DFT results

HSE06-D3//r²SCAN+rVV10 predicts that HfCl4 adsorbed on bare monoclinic ZrO2(001) (coverage 0.93 per nm², intact) (remark: not checked against measurements; partly dissociated, with a bond stretched by over 18%; the surface is metastable, as it has a lower form; a bond of the surface opens) has an adsorption energy (negative if bound) of -4.67 eV.